1. Ta<sub>4</sub>AlC<sub>3</sub> MAX phase: DFT-PBEsol net spin moment 0.00 μ_B/atom